Calculated properties

With r2SCAN+rVV10, we obtain for Sr2AgAs2 (space group C2/m) a reflectance at a wavelength of 450 nm of 40 %, a reflectance at a wavelength of 550 nm of 41 %, a reflectance at a wavelength of 633 nm of 38 % and a reflectance at a wavelength of 650 nm of 38 %.

Calculations on GaPdSc₂ (space group #225) with DFT (r2SCAN) yield a reflectance at a wavelength of 450 nm of 36 %, a reflectance at a wavelength of 550 nm of 36 %, a reflectance at a wavelength of 633 nm of 35 % and a reflectance at a wavelength of 650 nm of 35 %.

With DFT (r2SCAN), we obtain for AuCo₄Zr (space group #216) a reflectance at a wavelength of 450 nm of 53 %, a reflectance at a wavelength of 550 nm of 53 %, a reflectance at a wavelength of 633 nm of 57 % and a reflectance at a wavelength of 650 nm of 57 %.

With DFT (r2SCAN), we obtain for In₃Pd₄MgSr₂ (space group #115) a reflectance at a wavelength of 450 nm of 46 %, a reflectance at a wavelength of 550 nm of 71 %, a reflectance at a wavelength of 633 nm of 71 % and a reflectance at a wavelength of 650 nm of 71 %.

With DFT (r2SCAN), we obtain for Sr2MgPt4Sn3 (space group P-4m2) a reflectance at a wavelength of 450 nm of 43 %, a reflectance at a wavelength of 550 nm of 57 %, a reflectance at a wavelength of 633 nm of 55 % and a reflectance at a wavelength of 650 nm of 58 %.

Calculations on Al₆AgCa₂ (space group #12) with DFT (r2SCAN) yield a reflectance at a wavelength of 450 nm of 65 %, a reflectance at a wavelength of 550 nm of 65 %, a reflectance at a wavelength of 633 nm of 65 % and a reflectance at a wavelength of 650 nm of 65 %.

With DFT (r2SCAN), we obtain for ZnIrMnV (space group #216) a reflectance at a wavelength of 450 nm of 50 %, a reflectance at a wavelength of 550 nm of 51 %, a reflectance at a wavelength of 633 nm of 46 % and a reflectance at a wavelength of 650 nm of 46 %.

Calculations on Nb6AlSn (space group Amm2) with DFT (r2SCAN) yield a reflectance at a wavelength of 450 nm of 52 %, a reflectance at a wavelength of 550 nm of 55 %, a reflectance at a wavelength of 633 nm of 58 % and a reflectance at a wavelength of 650 nm of 58 %.